| crystal | space group | system | functional | r2SCAN rms vibrational amplitude of Ba per Cartesian direction at 298 K [Å] |
|---|---|---|---|---|
| CsBaP | Pnma | element: Ba | r2SCAN, harmonic | 0.130 |